Relaxed structures from a DFT study of Ir at the coincidence interface of Mo(001) with TiN(001)

They can include metastable forms and reference structures, such as a clean host or a free molecule. Learned potentials proposed many of the starting structures, and made any amorphous part.

A periodic cell (1 Ir and 127 Mo atoms), relaxed in r2SCAN:
128
Lattice="12.6031 0 0 0 12.6031 0 0 0 12.6031" pbc="T T T"
Mo 1.598 1.594 1.593
Mo 4.728 1.574 1.572
Mo 7.88 1.574 1.572
Mo 11.01 1.595 1.592
Mo 1.577 4.725 1.572
Mo 4.729 4.726 1.572
Mo 7.881 4.725 1.571
Mo 11.032 4.726 1.572
Mo 1.577 7.877 1.572
Mo 4.728 7.877 1.572
Mo 7.881 7.877 1.571
Mo 11.031 7.876 1.572
Mo 1.598 11.008 1.592
Mo 4.729 11.029 1.571
Mo 7.88 11.028 1.572
Mo 11.01 11.006 1.593
Mo 0.002 -0.001 3.104
Mo 3.152 -0.001 3.147
Mo 6.304 -0.001 3.147
Mo 9.457 0 3.146
Mo 0.003 3.148 3.146
Mo 6.304 3.15 3.148
Mo 0.003 6.301 3.147
Mo 3.153 6.301 3.148
Mo 9.456 6.301 3.148
Mo 0.003 9.454 3.146
Mo 6.304 9.452 3.148
Mo 3.159 3.155 3.154
Mo 9.45 3.156 3.155
Mo 6.304 6.301 3.15
Mo 3.159 9.447 3.154
Mo 9.45 9.447 3.155
Mo 1.577 1.574 4.723
Mo 4.729 1.574 4.723
Mo 7.88 1.574 4.723
Mo 11.032 1.574 4.723
Mo 1.577 4.725 4.723
Mo 4.728 4.724 4.722
Mo 7.882 4.724 4.722
Mo 11.032 4.725 4.723
Mo 1.577 7.877 4.722
Mo 4.727 7.878 4.722
Mo 7.881 7.878 4.722
Mo 11.032 7.877 4.723
Mo 1.577 11.028 4.723
Mo 4.728 11.028 4.723
Mo 7.88 11.028 4.723
Mo 11.031 11.028 4.723
Mo 0.003 -0.001 6.299
Mo 3.152 0 6.3
Mo 6.304 -0.001 6.299
Mo 9.457 -0.001 6.298
Mo 0.003 3.149 6.299
Mo 3.153 3.15 6.299
Mo 6.304 3.153 6.299
Mo 9.455 3.15 6.299
Mo 0.003 6.301 6.299
Mo 3.156 6.301 6.299
Mo 6.304 6.301 6.299
Mo 9.453 6.301 6.299
Mo 6.304 9.449 6.299
Mo 0.003 9.453 6.299
Mo 3.153 9.452 6.299
Mo 9.455 9.452 6.299
Mo 1.577 1.574 7.875
Mo 4.729 1.574 7.875
Mo 7.88 1.574 7.875
Mo 11.031 1.574 7.875
Mo 1.577 4.726 7.875
Mo 4.728 4.724 7.876
Mo 7.881 4.724 7.876
Mo 11.032 4.725 7.875
Mo 1.577 7.877 7.875
Mo 4.727 7.878 7.876
Mo 7.881 7.877 7.876
Mo 11.032 7.877 7.875
Mo 1.577 11.028 7.875
Mo 4.728 11.028 7.875
Mo 7.88 11.028 7.875
Mo 11.032 11.028 7.875
Mo 3.159 3.155 9.443
Mo 6.304 3.15 9.45
Mo 9.449 3.156 9.444
Mo 3.153 6.301 9.45
Mo 6.304 6.301 9.448
Mo 3.159 9.446 9.443
Mo 9.449 9.447 9.444
Mo 0.003 0 9.494
Mo 3.151 -0.001 9.452
Mo 6.304 0 9.451
Mo 9.457 0 9.451
Mo 0.003 3.148 9.453
Mo 0.002 6.301 9.451
Mo 9.455 6.301 9.45
Mo 0.002 9.454 9.452
Mo 6.304 9.452 9.45
Mo 1.599 1.595 11.005
Mo 4.729 1.574 11.026
Mo 7.88 1.573 11.026
Mo 11.01 1.594 11.005
Mo 1.577 4.726 11.026
Mo 4.728 4.725 11.027
Mo 7.88 4.725 11.026
Mo 11.031 4.725 11.026
Mo 1.577 7.876 11.026
Mo 4.728 7.877 11.027
Mo 7.88 7.877 11.026
Mo 11.031 7.877 11.026
Mo 1.598 11.007 11.006
Mo 4.729 11.028 11.026
Mo 7.88 11.028 11.026
Mo 11.011 11.008 11.005
Ir 0.003 0 12.601
Mo 3.111 0 12.6
Mo 6.304 -0.001 12.601
Mo 9.498 -0.001 12.601
Mo 0.003 3.107 12.6
Mo 3.151 3.148 12.6
Mo 6.304 3.149 12.6
Mo 9.457 3.148 12.601
Mo 0.003 6.301 12.601
Mo 3.153 6.301 12.6
Mo 6.304 6.301 12.601
Mo 9.456 6.301 12.601
Mo 0.002 9.495 12.601
Mo 3.151 9.454 12.6
Mo 6.304 9.453 12.601
Mo 9.457 9.454 12.601

A periodic cell (1 Ir and 128 Mo atoms), relaxed in r2SCAN:
129
Lattice="12.6031 0 0 0 12.6031 0 0 0 12.6031" pbc="T T T"
Mo 9.439 0.01 0
Mo 12.497 0.007 0.001
Ir 2.383 0.764 0.006
Mo 6.273 3.14 -0.001
Mo 9.426 3.16 0.001
Mo 12.564 3.186 0.001
Mo 3.138 3.254 -0.001
Mo 3.136 6.31 0.001
Mo 6.288 6.299 -0.001
Mo 9.438 6.311 0
Mo 12.589 6.322 0.001
Mo 3.137 9.343 0.002
Mo 0.007 9.474 0.001
Mo 6.291 9.456 0
Mo 9.449 9.46 0.001
Mo 3.991 11.756 -0.001
Mo 4.702 1.556 1.583
Mo 7.871 1.595 1.586
Mo 10.984 1.599 1.588
Mo 4.711 4.726 1.576
Mo 7.853 4.729 1.575
Mo 1.547 4.764 1.586
Mo 10.999 4.751 1.569
Mo 4.731 7.845 1.594
Mo 1.552 7.877 1.586
Mo 7.877 7.873 1.567
Mo 11.021 7.896 1.574
Mo 1.591 11.047 1.584
Mo 7.904 11.019 1.593
Mo 11.023 11.04 1.576
Mo 1.39 1.756 1.904
Mo 4.906 10.844 1.938
Mo 6.277 3.15 3.149
Mo 9.438 6.31 3.148
Mo 12.599 9.474 3.15
Mo 3.144 0.005 3.167
Mo 6.342 0.034 3.197
Mo 9.447 0.009 3.156
Mo 12.557 0.006 3.194
Mo 3.141 3.193 3.192
Mo 9.414 3.165 3.155
Mo 12.51 3.24 3.226
Mo 3.137 6.303 3.157
Mo 6.294 6.283 3.156
Mo 12.583 6.336 3.155
Mo 3.112 9.408 3.198
Mo 6.379 9.371 3.228
Mo 9.467 9.455 3.157
Mo 4.707 1.58 4.733
Mo 7.862 1.591 4.731
Mo 10.995 1.591 4.745
Mo 4.716 4.731 4.728
Mo 7.858 4.731 4.727
Mo 1.556 4.754 4.743
Mo 10.996 4.752 4.731
Mo 1.555 7.886 4.733
Mo 4.717 7.862 4.743
Mo 7.887 7.862 4.735
Mo 11.018 7.89 4.726
Mo 1.566 11.04 4.734
Mo 7.885 11.032 4.744
Mo 11.018 11.034 4.729
Mo 1.555 1.59 4.785
Mo 4.72 11.028 4.785
Mo 3.14 0.006 6.301
Mo 6.299 0.009 6.301
Mo 9.44 0.012 6.302
Mo 12.584 0.009 6.303
Mo 3.136 3.165 6.301
Mo 6.282 3.154 6.301
Mo 9.42 3.165 6.303
Mo 12.573 3.176 6.304
Mo 3.134 6.308 6.302
Mo 6.286 6.29 6.301
Mo 9.436 6.312 6.302
Mo 12.585 6.328 6.302
Mo 3.135 9.449 6.302
Mo 6.306 9.442 6.3
Mo 9.459 9.461 6.302
Mo 12.594 9.467 6.303
Mo 1.556 1.59 7.819
Mo 4.721 11.027 7.819
Mo 4.708 1.579 7.87
Mo 7.863 1.59 7.872
Mo 10.995 1.589 7.862
Mo 4.714 4.73 7.875
Mo 7.858 4.73 7.878
Mo 1.555 4.754 7.862
Mo 10.996 4.752 7.875
Mo 1.554 7.885 7.873
Mo 4.716 7.861 7.859
Mo 7.887 7.861 7.868
Mo 11.018 7.889 7.878
Mo 1.566 11.04 7.871
Mo 7.886 11.03 7.859
Mo 11.018 11.033 7.876
Mo 3.141 0.001 9.435
Mo 6.34 0.034 9.405
Mo 9.445 0.009 9.448
Mo 12.555 0.007 9.413
Mo 3.139 3.191 9.412
Mo 9.413 3.166 9.449
Mo 12.51 3.236 9.382
Mo 3.136 6.301 9.447
Mo 6.293 6.282 9.446
Mo 3.11 9.407 9.406
Mo 6.378 9.369 9.373
Mo 9.466 9.456 9.447
Mo 6.275 3.149 9.454
Mo 9.438 6.311 9.455
Mo 12.582 6.335 9.45
Mo 12.597 9.474 9.455
Mo 1.392 1.751 10.705
Mo 4.904 10.841 10.662
Mo 4.699 1.555 11.021
Mo 7.871 1.593 11.018
Mo 10.984 1.599 11.018
Mo 4.71 4.725 11.028
Mo 7.852 4.727 11.03
Mo 10.999 4.75 11.037
Mo 1.546 4.763 11.017
Mo 4.728 7.844 11.01
Mo 1.55 7.877 11.018
Mo 7.875 7.871 11.035
Mo 11.02 7.895 11.029
Mo 1.591 11.047 11.022
Mo 7.904 11.018 11.009
Mo 11.023 11.038 11.028
Mo 6.404 0.01 12.602

A periodic cell (1 Ir, 73 Mo, 36 N and 36 Ti atoms), relaxed in r2SCAN with the first 26 atoms held:
146
Lattice="6.3013 6.3013 0 -6.3013 6.3013 0 -0.3913 -0.3913 23.6406" pbc="T T T"
Ti 0.128 2.231 19.224
N -2.032 6.373 19.151
Ti 2.118 4.221 19.257
N -4.114 4.291 19.339
Ti 0.077 6.375 19.267
Ti -2.03 8.482 19.267
Ti 2.101 8.51 19.252
Ti 0.106 10.506 19.252
Ti -2.035 4.213 19.351
N 0.045 4.298 19.352
N 4.235 4.281 19.358
N 2.178 6.338 19.358
Ti -4.191 6.37 19.351
Ti 4.269 6.372 19.354
N 0.043 8.448 19.354
N -4.107 8.45 19.352
N 0.029 0.049 19.465
N -2.054 2.132 19.465
Mo -3.588 4.816 21.495
Mo -0.289 4.812 21.5
Mo 2.977 5.08 21.509
Mo -3.592 8.115 21.5
Mo -0.277 8.128 21.508
Mo -0.518 1.585 21.584
Mo 3.044 7.966 21.555
Mo -0.438 11.449 21.555
Mo 0.068 2.171 0.992
Mo -3.088 5.317 0.981
Mo 0.055 5.321 0.973
Mo 3.194 5.297 0.982
Mo -3.082 8.459 0.976
Mo 0.048 8.452 0.975
Mo 3.19 8.469 0.996
Mo 0.064 11.596 0.996
Mo -1.52 3.743 2.53
Mo 1.634 3.736 2.522
Mo -4.661 6.884 2.53
Mo -1.517 6.886 2.511
Mo 1.625 6.883 2.528
Mo -1.52 10.028 2.528
Mo 1.63 10.034 2.538
Mo 4.781 6.883 2.578
Mo 0.058 2.161 4.122
Mo -3.094 5.309 4.135
Mo 0.056 5.319 4.131
Mo 3.205 5.307 4.136
Mo -3.086 8.46 4.134
Mo 0.055 8.459 4.147
Mo 3.198 8.461 4.141
Mo 0.057 11.602 4.14
Mo -1.527 3.742 5.675
Mo 1.64 3.743 5.673
Mo -4.664 6.876 5.674
Mo -1.52 6.885 5.704
Mo 1.634 6.883 5.706
Mo 4.772 6.875 5.691
Mo -1.52 10.038 5.707
Mo 1.631 10.035 5.71
Mo 0.058 2.16 7.196
Mo -3.092 5.31 7.279
Mo 3.207 5.307 7.277
Mo 0.058 5.352 7.288
Mo -3.051 8.46 7.287
Mo 0.055 8.458 7.296
Mo 3.166 8.46 7.287
Mo 0.058 11.569 7.288
Mo -1.398 3.617 8.742
Mo 1.516 3.617 8.743
Mo -4.786 7.003 8.741
Mo 4.903 7.004 8.748
Mo -1.598 6.807 8.877
Mo 1.712 6.804 8.871
Mo -1.599 10.116 8.874
Mo 1.715 10.115 8.871
Ir 0.06 8.462 10.122
Mo 0.058 2.155 10.562
Mo 0.063 5.698 10.626
Mo -2.708 8.464 10.623
Mo 2.82 8.459 10.627
Mo 0.059 11.223 10.626
Mo -2.175 4.384 10.994
Mo 2.287 4.392 10.997
Mo -4.018 6.23 10.995
Mo 4.132 6.234 11.003
Ti 0.06 8.464 12.543
N 0.059 6.351 12.813
N -2.053 8.462 12.811
N 2.169 8.46 12.827
N 0.057 10.573 12.827
N 0.055 2.157 12.888
Ti 0.057 0.114 12.969
Ti -1.988 2.16 12.97
Ti 2.103 2.163 12.973
Ti -4.2 4.204 13.011
Ti 0.06 4.204 12.971
N -2.044 4.263 13.016
N 2.16 4.263 13.025
N -4.142 6.36 13.017
Ti -1.985 6.418 12.997
Ti 2.105 6.417 13.011
N 4.258 6.361 13.03
Ti -1.987 10.508 13.01
Ti -2.038 4.253 15.043
Ti -4.151 6.364 15.043
N -2.046 6.359 15.04
Ti 0.06 6.388 15.042
Ti -2.015 8.465 15.042
N 0.06 8.463 15.034
N -2.054 2.16 15.085
Ti 0.058 2.161 15.117
N -4.139 4.265 15.07
N 0.057 4.273 15.073
Ti 2.153 4.255 15.062
N 4.258 4.266 15.071
N -6.243 6.351 15.086
N 2.163 6.361 15.071
Ti 4.266 6.367 15.062
N -4.131 8.46 15.073
Ti 2.131 8.464 15.067
Ti 0.058 10.535 15.067
Ti 0.041 0.058 17.247
Ti -2.046 2.144 17.247
N 0.056 2.16 17.189
N -2.044 4.25 17.205
Ti -4.126 4.279 17.177
Ti 0.039 4.281 17.198
N 2.159 4.262 17.183
Ti 4.26 4.288 17.198
N -4.155 6.361 17.205
Ti -2.049 6.355 17.183
N 0.065 6.364 17.179
Ti 2.183 6.363 17.196
N 4.263 6.366 17.224
Ti -4.125 8.443 17.198
N -2.04 8.471 17.179
Ti 0.046 8.45 17.197
N 2.16 8.464 17.182
N 0.059 10.563 17.182
Mo -1.912 6.494 22.948
Mo 1.241 3.345 22.992
Mo -1.909 3.368 23.029
Mo -5.038 6.496 23.028
Mo 1.222 6.498 22.99
Mo -1.906 9.628 22.99
Mo 1.232 9.636 23.001
Mo 4.384 6.488 23.178

A periodic cell (1 Ir, 73 Mo, 36 N and 36 Ti atoms), relaxed in r2SCAN with the first 26 atoms held:
146
Lattice="6.3013 6.3013 0 -6.3013 6.3013 0 -0.3913 -0.3913 23.6406" pbc="T T T"
Ti 0.128 2.231 19.224
N -2.032 6.373 19.151
Ti 2.118 4.221 19.257
N -4.114 4.291 19.339
Ti 0.077 6.375 19.267
Ti -2.03 8.482 19.267
Ti 2.101 8.51 19.252
Ti 0.106 10.506 19.252
Ti -2.035 4.213 19.351
N 0.045 4.298 19.352
N 4.235 4.281 19.358
N 2.178 6.338 19.358
Ti -4.191 6.37 19.351
Ti 4.269 6.372 19.354
N 0.043 8.448 19.354
N -4.107 8.45 19.352
N 0.029 0.049 19.465
N -2.054 2.132 19.465
Mo -3.588 4.816 21.495
Mo -0.289 4.812 21.5
Mo 2.977 5.08 21.509
Mo -3.592 8.115 21.5
Mo -0.277 8.128 21.508
Mo -0.518 1.585 21.584
Mo 3.044 7.966 21.555
Mo -0.438 11.449 21.555
Mo 0.065 2.167 0.989
Mo -3.091 5.314 0.98
Mo 0.05 5.32 0.975
Mo 3.191 5.293 0.977
Mo 0.045 8.449 0.975
Mo -3.083 8.454 0.976
Mo 3.187 8.465 0.998
Mo 0.06 11.591 0.998
Mo -1.526 3.739 2.527
Mo 1.629 3.731 2.517
Mo -4.666 6.876 2.527
Mo -1.523 6.88 2.512
Mo 1.619 6.879 2.526
Mo -1.524 10.022 2.525
Mo 1.625 10.028 2.535
Mo 4.774 6.877 2.585
Mo 0.05 2.153 4.114
Mo -3.099 5.303 4.138
Mo 0.049 5.311 4.131
Mo 3.199 5.301 4.13
Mo -3.094 8.452 4.133
Mo 0.047 8.451 4.146
Mo 3.191 8.452 4.146
Mo 0.048 11.595 4.145
Mo 1.63 3.734 5.648
Mo -1.533 3.732 5.671
Mo -4.673 6.87 5.67
Mo -1.533 6.87 5.707
Mo 1.625 6.87 5.698
Mo 4.764 6.866 5.703
Mo -1.534 10.028 5.699
Mo 1.625 10.029 5.691
Mo 0.072 2.174 7.159
Mo -3.115 5.288 7.306
Mo 0.036 5.325 7.305
Mo 3.176 5.276 7.258
Mo -3.079 8.439 7.304
Mo 0.045 8.448 7.277
Mo 3.153 8.431 7.292
Mo 0.028 11.557 7.293
Mo -1.416 3.536 8.745
Mo -4.867 6.986 8.743
Ir 4.886 6.988 8.72
Mo 1.504 3.606 8.75
Mo -1.632 6.773 8.883
Mo 1.75 6.773 8.882
Mo 1.709 10.112 8.868
Mo -1.63 10.152 8.883
Mo 0.038 8.441 9.971
Mo 0.107 2.206 10.605
Mo 0.054 5.623 10.583
Mo -2.789 8.457 10.578
Mo 2.797 8.448 10.657
Mo 0.045 11.204 10.655
Mo -2.186 4.371 10.993
Mo 2.317 4.423 11.009
Mo -4.033 6.218 10.993
Mo 4.154 6.258 11.015
Ti 0.068 8.47 12.534
N 0.061 6.351 12.817
N -2.053 8.464 12.814
N 2.169 8.464 12.836
N 0.06 10.573 12.835
N 0.064 2.166 12.898
Ti 0.062 0.12 12.985
Ti -1.984 2.166 12.986
Ti 2.112 2.169 12.971
Ti -4.197 4.207 13.009
Ti 0.066 4.213 12.97
N -2.043 4.266 13.014
N 2.167 4.269 13.033
N -4.139 6.361 13.014
Ti -1.978 6.427 12.977
Ti 2.102 6.419 12.998
N 4.261 6.363 13.03
Ti -1.985 10.506 12.996
Ti -2.036 4.261 15.044
Ti -4.143 6.367 15.044
N -2.042 6.363 15.033
Ti 0.061 6.39 15.047
Ti -2.013 8.466 15.047
N 0.061 8.465 15.028
N -2.051 2.164 15.088
Ti 0.063 2.166 15.113
N -4.138 4.266 15.07
N 0.06 4.277 15.072
Ti 2.159 4.261 15.067
N 4.262 4.267 15.068
N -6.24 6.354 15.089
N 2.163 6.365 15.069
Ti 4.266 6.368 15.061
N -4.127 8.464 15.072
Ti 2.134 8.465 15.064
Ti 0.059 10.538 15.064
Ti 0.043 0.059 17.243
Ti -2.045 2.145 17.243
N 0.058 2.162 17.187
Ti -4.125 4.28 17.178
N -2.043 4.252 17.206
Ti 0.04 4.283 17.198
N 2.161 4.264 17.183
Ti 4.262 4.29 17.201
N -4.153 6.362 17.206
Ti -2.048 6.357 17.183
N 0.067 6.366 17.18
Ti 2.185 6.365 17.2
N 4.264 6.368 17.224
Ti -4.122 8.444 17.198
N -2.039 8.472 17.179
Ti 0.047 8.451 17.198
N 2.16 8.465 17.181
N 0.06 10.564 17.181
Mo -1.914 6.491 22.946
Mo 1.239 3.342 22.989
Mo -1.911 3.365 23.026
Mo -5.04 6.494 23.026
Mo 1.22 6.495 22.988
Mo -1.909 9.626 22.987
Mo 1.231 9.634 23
Mo 4.382 6.485 23.178

A periodic cell (1 Ir, 73 Mo, 36 N and 36 Ti atoms), relaxed in r2SCAN with the first 26 atoms held:
146
Lattice="6.3013 6.3013 0 -6.3013 6.3013 0 -0.3913 -0.3913 23.6406" pbc="T T T"
Ti 0.128 2.231 19.224
N -2.032 6.373 19.151
Ti 2.118 4.221 19.257
N -4.114 4.291 19.339
Ti 0.077 6.375 19.267
Ti -2.03 8.482 19.267
Ti 2.101 8.51 19.252
Ti 0.106 10.506 19.252
Ti -2.035 4.213 19.351
N 0.045 4.298 19.352
N 4.235 4.281 19.358
N 2.178 6.338 19.358
Ti -4.191 6.37 19.351
Ti 4.269 6.372 19.354
N 0.043 8.448 19.354
N -4.107 8.45 19.352
N 0.029 0.049 19.465
N -2.054 2.132 19.465
Mo -3.588 4.816 21.495
Mo -0.289 4.812 21.5
Mo 2.977 5.08 21.509
Mo -3.592 8.115 21.5
Mo -0.277 8.128 21.508
Mo -0.518 1.585 21.584
Mo 3.044 7.966 21.555
Mo -0.438 11.449 21.555
Mo 0.064 2.175 0.99
Mo -3.092 5.322 0.976
Mo 0.05 5.326 0.975
Mo 3.19 5.302 0.981
Mo -3.085 8.465 0.977
Mo 0.044 8.456 0.975
Mo 3.186 8.474 0.998
Mo 0.059 11.598 0.998
Mo 1.628 3.743 2.519
Mo -1.527 3.752 2.537
Mo -4.667 6.889 2.523
Mo -1.522 6.894 2.508
Mo 1.618 6.89 2.525
Mo -1.526 10.035 2.528
Mo 1.624 10.039 2.535
Mo 4.774 6.89 2.574
Mo 0.049 2.171 4.115
Mo -3.102 5.318 4.129
Mo 0.047 5.327 4.136
Mo 3.199 5.315 4.138
Mo -3.094 8.469 4.133
Mo 0.046 8.47 4.145
Mo 3.191 8.47 4.144
Mo 0.048 11.61 4.141
Mo -4.674 6.889 5.649
Mo -1.533 3.75 5.684
Mo 1.631 3.752 5.669
Mo -1.535 6.893 5.696
Mo 1.626 6.892 5.687
Mo 4.765 6.886 5.688
Mo -1.533 10.052 5.709
Mo 1.623 10.051 5.702
Mo 0.073 2.147 7.162
Mo -3.124 5.344 7.263
Mo 3.184 5.331 7.302
Mo 0.026 5.366 7.293
Mo -3.079 8.484 7.304
Mo 0.045 8.469 7.277
Mo 3.153 8.492 7.291
Mo 0.035 11.598 7.305
Ir -1.417 3.635 8.715
Mo 1.432 3.636 8.749
Mo -4.795 7.014 8.744
Mo 4.883 7.089 8.751
Mo -1.626 6.773 8.887
Mo 1.707 6.811 8.864
Mo 1.752 10.148 8.88
Mo -1.635 10.15 8.88
Mo 0.035 8.494 9.975
Mo 0.107 2.107 10.605
Mo -2.789 8.472 10.579
Mo 0.049 11.308 10.574
Mo 0.052 5.737 10.669
Mo 2.787 8.471 10.666
Mo -2.147 4.36 11.005
Mo 2.269 4.406 10.996
Mo -3.986 6.197 11.005
Mo 4.116 6.252 11
Ti 0.068 8.455 12.539
N 0.062 6.352 12.827
N -2.054 8.46 12.815
N 2.169 8.456 12.839
N 0.058 10.573 12.833
N 0.064 2.148 12.896
Ti 0.063 0.103 12.966
Ti -1.983 2.155 12.987
Ti 2.111 2.156 12.97
Ti -4.203 4.203 12.997
Ti 0.064 4.198 12.989
N -2.042 4.26 13.017
N 2.164 4.262 13.023
N -4.136 6.353 13.024
Ti -1.986 6.421 12.986
Ti 2.109 6.414 13.011
N 4.259 6.357 13.027
Ti -1.978 10.499 12.987
Ti -2.038 4.253 15.042
Ti -4.145 6.358 15.047
N -2.042 6.359 15.038
Ti 0.061 6.387 15.039
Ti -2.014 8.465 15.047
N 0.061 8.462 15.027
N -2.051 2.157 15.089
Ti 0.063 2.157 15.113
N -4.139 4.261 15.068
N 0.06 4.271 15.076
Ti 2.16 4.252 15.063
N 4.262 4.262 15.063
N -6.24 6.348 15.085
N 2.164 6.36 15.072
Ti 4.269 6.36 15.063
N -4.127 8.457 15.072
Ti 2.133 8.463 15.065
Ti 0.058 10.534 15.073
Ti 0.042 0.056 17.248
Ti -2.044 2.142 17.243
N 0.058 2.158 17.187
N -2.043 4.249 17.205
Ti -4.124 4.277 17.183
Ti 0.04 4.281 17.194
N 2.161 4.261 17.184
Ti 4.261 4.287 17.197
N -4.153 6.359 17.205
Ti -2.048 6.354 17.186
N 0.066 6.364 17.179
Ti 2.185 6.362 17.195
N 4.264 6.365 17.226
Ti -4.123 8.442 17.198
Ti 0.047 8.449 17.198
N -2.039 8.469 17.179
N 2.16 8.462 17.181
N 0.06 10.562 17.182
Mo -1.915 6.496 22.946
Mo 1.24 3.347 22.989
Mo -1.911 3.369 23.029
Mo -5.04 6.499 23.025
Mo 1.221 6.5 22.988
Mo -1.909 9.63 22.987
Mo 1.229 9.639 22.999
Mo 4.381 6.488 23.176

A periodic cell (1 Ir, 73 Mo, 36 N and 36 Ti atoms), relaxed in r2SCAN with the first 26 atoms held:
146
Lattice="6.3013 6.3013 0 -6.3013 6.3013 0 -0.3913 -0.3913 23.6406" pbc="T T T"
Ti 0.128 2.231 19.224
N -2.032 6.373 19.151
Ti 2.118 4.221 19.257
N -4.114 4.291 19.339
Ti 0.077 6.375 19.267
Ti -2.03 8.482 19.267
Ti 2.101 8.51 19.252
Ti 0.106 10.506 19.252
Ti -2.035 4.213 19.351
N 0.045 4.298 19.352
N 4.235 4.281 19.358
N 2.178 6.338 19.358
Ti -4.191 6.37 19.351
Ti 4.269 6.372 19.354
N 0.043 8.448 19.354
N -4.107 8.45 19.352
N 0.029 0.049 19.465
N -2.054 2.132 19.465
Mo -3.588 4.816 21.495
Mo -0.289 4.812 21.5
Mo 2.977 5.08 21.509
Mo -3.592 8.115 21.5
Mo -0.277 8.128 21.508
Mo -0.518 1.585 21.584
Mo 3.044 7.966 21.555
Mo -0.438 11.449 21.555
Mo 0.072 2.175 0.988
Mo -3.083 5.323 0.98
Mo 0.06 5.326 0.976
Mo 3.198 5.301 0.977
Mo -3.078 8.464 0.978
Mo 0.052 8.457 0.975
Mo 3.194 8.475 0.997
Mo 0.069 11.599 0.997
Mo 1.641 3.744 2.53
Mo -1.515 3.752 2.526
Mo -4.655 6.889 2.526
Mo -1.511 6.894 2.509
Mo 1.63 6.891 2.526
Mo -1.513 10.035 2.526
Mo 1.637 10.042 2.538
Mo 4.788 6.891 2.572
Mo 0.066 2.171 4.114
Mo -3.087 5.317 4.138
Mo 0.065 5.328 4.136
Mo 3.213 5.317 4.13
Mo -3.079 8.471 4.137
Mo 0.065 8.471 4.146
Mo 3.206 8.471 4.141
Mo 0.065 11.611 4.141
Mo -1.515 3.752 5.671
Mo 1.649 3.754 5.683
Mo -4.655 6.89 5.67
Mo -1.512 6.894 5.685
Mo 1.65 6.895 5.698
Mo 4.784 6.888 5.666
Mo -1.51 10.055 5.699
Mo 1.646 10.052 5.712
Mo 0.044 2.149 7.16
Mo -3.067 5.337 7.305
Mo 3.24 5.341 7.257
Mo 0.087 5.368 7.293
Mo -3.038 8.492 7.293
Mo 0.066 8.471 7.278
Mo 3.195 8.484 7.303
Mo 0.081 11.6 7.305
Mo -1.315 3.639 8.746
Ir 1.53 3.636 8.719
Mo -4.766 7.089 8.743
Mo 4.914 7.018 8.753
Mo -1.589 6.818 8.873
Mo 1.745 6.769 8.882
Mo -1.637 10.149 8.884
Mo 1.754 10.157 8.877
Mo 0.09 8.495 9.969
Mo 0.008 2.109 10.608
Mo 2.904 8.469 10.577
Mo 0.066 11.31 10.573
Mo 0.075 5.729 10.661
Mo -2.685 8.478 10.657
Mo -2.158 4.401 10.993
Mo 2.264 4.368 11.011
Mo -4.005 6.248 10.994
Mo 4.101 6.204 11.013
Ti 0.052 8.455 12.532
N 0.055 6.353 12.823
N -2.052 8.459 12.821
N 2.169 8.459 12.832
N 0.055 10.573 12.832
N 0.046 2.149 12.898
Ti 0.051 0.104 12.968
Ti -1.999 2.154 12.968
Ti 2.097 2.158 12.99
Ti -4.209 4.195 12.989
Ti 0.054 4.2 12.989
N -2.048 4.262 13.014
N 2.158 4.261 13.026
N -4.143 6.357 13.015
Ti -1.989 6.416 12.996
Ti 2.104 6.422 12.998
N 4.252 6.355 13.037
Ti -1.982 10.507 12.996
Ti -2.045 4.251 15.043
Ti -4.153 6.358 15.044
N -2.047 6.358 15.041
Ti 0.06 6.387 15.039
Ti -2.017 8.465 15.039
N 0.058 8.462 15.029
N -2.057 2.157 15.085
Ti 0.053 2.157 15.113
N -4.144 4.261 15.062
N 0.053 4.271 15.076
Ti 2.153 4.255 15.06
N 4.258 4.263 15.069
N -6.247 6.348 15.086
N 2.16 6.361 15.069
Ti 4.26 6.362 15.067
N -4.133 8.457 15.076
Ti 2.13 8.464 15.074
Ti 0.058 10.534 15.074
Ti 0.04 0.056 17.248
Ti -2.047 2.142 17.248
N 0.055 2.159 17.188
N -2.046 4.249 17.206
Ti -4.127 4.278 17.178
Ti 0.037 4.281 17.194
N 2.158 4.261 17.183
Ti 4.259 4.287 17.201
N -4.156 6.359 17.206
Ti -2.051 6.354 17.183
N 0.064 6.365 17.179
Ti 2.182 6.362 17.2
N 4.261 6.365 17.225
Ti -4.125 8.441 17.194
Ti 0.045 8.449 17.198
N -2.041 8.469 17.178
N 2.158 8.462 17.183
N 0.058 10.562 17.183
Mo -1.911 6.495 22.947
Mo 1.244 3.348 22.992
Mo -1.907 3.369 23.026
Mo -5.036 6.498 23.026
Mo 1.225 6.5 22.988
Mo -1.904 9.63 22.988
Mo 1.234 9.638 22.999
Mo 4.386 6.489 23.176
